compound	symmetry	case	method	remark	result
Cu2ZnGeTe4	Ama2	-	PBEsol	-	heat of formation -0.15 eV atom⁻¹
orthorhombic BiSnIn	Fddd, orthorhombic	-	LDA	doubtful: it includes the strain energy of another functional's geometry	heat of formation 0.07 eV atom⁻¹
tetragonal Ni₂UP₂	I4/mmm, tetragonal	under uniaxial strain of +2.25% in the [110] direction	r2SCAN	-	theoretical electronic band gap 0.00 eV
monoclinic K₄RbCsCl₆	C2/m, monoclinic	-	PET-OMat-S (machine-learned potential)	-	Voigt–Reuss–Hill shear modulus 8.14 GPa; Hill Young's modulus EH 20.64 GPa; Poisson's ratio (Hill) 0.268; aggregate compressional wave velocity VP 3.336 km s⁻¹; aggregate shear-wave velocity VS 1.877 km s⁻¹; Debye characteristic temperature from elastic data 189.7 K